At the DFT-PBE level, half-Heusler BiLuNi ((001) biaxial strain, ε = -1%) shows an E(ε) − E(0) of 2.603 meV atom⁻¹ and a mean in-plane stress (negative in compression) of -1.874 GPa.

At the MACE-MPA-0 (machine-learned potential) level, hexagonal MoN2Nb [P6_3/mmc, #194] (uniaxial [0001] strain of +2.4%) shows an E(ε) − E(0) of 14.18 meV atom⁻¹ and a stress along the uniaxial loading direction (positive for tension) of 18.32 GPa.

According to SevenNet-0 (machine-learned potential), orthorhombic AsGaLa2Ni2 [Imm2, #44] ((001) biaxial strain, ε = +0.5%) has an E(ε) − E(0) of 0.207 meV atom⁻¹ and a mean in-plane stress (negative in compression) of 0.323 GPa.

At the Tersoff (force field) level, trigonal ordered Ge0.625Si0.375 [P3m1, #156] (uniaxial [1-100] strain of +3.6%) shows an E(ε) − E(0) of 12.22 meV atom⁻¹ and a stress along the uniaxial loading direction (positive for tension) of 5.030 GPa.

According to DFT-PBEsol, Hg2Zn4Se3Te3 [P3m1] (+6.75% shear strain between [11-20] and [0001]) has an E(ε) − E(0) of 6.445 meV atom⁻¹ and a shear stress τ of 1.123 GPa.

At the PET-OMAD-S (machine-learned potential) level, monoclinic AlO3Sc [C2/m, #12] ((001) biaxial strain, ε = -1.5%) shows an E(ε) − E(0) of 4.938 meV atom⁻¹ and a mean in-plane stress (negative in compression) of -5.211 GPa.

According to DFT-PBEsol, a freestanding sheet of IPPt (under an in-plane biaxial strain of +4%) has an E(ε) − E(0) of 27.41 meV atom⁻¹ and an average in-plane stress σ2D (+ tensile, − compressive) of 2.662 N/m.

According to PET-MAD-S 1.6 (machine-learned potential), orthorhombic Cl3La2N [Ibam, #72] ((001) biaxial strain, ε = +0.5%) has an E(ε) − E(0) of 0.351 meV atom⁻¹ and a mean in-plane stress (negative in compression) of 0.445 GPa.

At the DFT-PBEsol level, a freestanding sheet of ordered Hf0.5Zr0.5Se2 (under an in-plane biaxial strain of +2.4%) shows an E(ε) − E(0) of 11.37 meV atom⁻¹ and an average in-plane stress σ2D (+ tensile, − compressive) of 1.815 N/m.

At the MEAM (force field) level, rhombohedral Co3Pd2 [R-3m, #166] ((001) plane strained biaxially by +1.6%, remaining dimensions unchanged) shows an E(ε) − E(0) of 9.645 meV atom⁻¹ and a mean in-plane stress (negative in compression) of 7.223 GPa.

At the DFT-PBE level, monoclinic ordered Zn0.5Cd0.5Sn2O3 [Cm, #8] ((010) plane strained biaxially by +1.5%, remaining dimensions unchanged) shows an E(ε) − E(0) of 2.240 meV atom⁻¹ and a mean in-plane stress (negative in compression) of 1.410 GPa.

According to EAM (force field), rhombohedral Cu3NiPt [R3m, #160] ((0001) biaxial strain, ε = +3%) has an E(ε) − E(0) of 15.01 meV atom⁻¹ and a mean in-plane stress (negative in compression) of 6.066 GPa.